First-principles data

We ran r2SCAN+rVV10 on C12H9O3PSe (space group R3c) and found that its mean Bader charge (C) is 0.04 e, its mean Bader charge (H) is 0.12 e, its mean Bader charge (P) is 2.30 e, its mean Bader charge (O) is -1.14 e and its mean Bader charge (Se) is -0.49 e.
When SrRhSb (space group Pnma) is calculated with DFT (r2SCAN), the mean Bader charge (Sr) is 1.33 e, the mean Bader charge (Rh) is -0.91 e and the mean Bader charge (Sb) is -0.43 e.